Q: What does r2SCAN+rVV10 give for boron nitride in P63/mmc (layered hexagonal, shear on the (10-10) plane toward [-12-10], all other stress components held at zero)?
A: The small-strain shear modulus is 364 GPa.

Q: What does r2SCAN give for tantalum carbide in Fm-3m (shear plane (001), shear direction [110], remaining stresses zero)?
A: The small-strain shear modulus is 191 GPa.

Q: What does r2SCAN give for AlTi2N in P63/mmc (MAX phase, shear system (0001)[2-1-10], all other stress components held at zero)?
A: The small-strain shear modulus is 139 GPa.

Q: What does r2SCAN give for NiAl3 in Pnma (cementite-type structure, axes c < a < b, in shear on (010) along [100], other stresses relaxed)?
A: The small-strain shear modulus is 68 GPa.

Task: estimate the r2SCAN result for TaN in P-62m (ε-phase structure, in shear on (11-20) along [0001], other stresses relaxed).
Answer: small-strain shear modulus 204 GPa